Computed values

Pb substituting for Sn (site 3 of 5) in Sn7GeO8 (P4mm) (1 in 14) was studied in LDA (remark: doubtful: it includes the strain energy of another functional's geometry), where its substitutional energy equals 0.41 eV.